Calculated properties

compound	system	theory	remark	work of cleaving inside the NiSi2, leaving its interfacial layer attached [J m-2]
coincidence interface of Si-terminated NiSi2(111) with N-terminated TiN(111)	domain-matched at 7:12 surface unit cells, 10.9° twist, TiN carrying strains of -2.8% and -2.8%	DFT (PBEsol)	not checked against measurements; an idealized interface; a lower structure may exist	2.59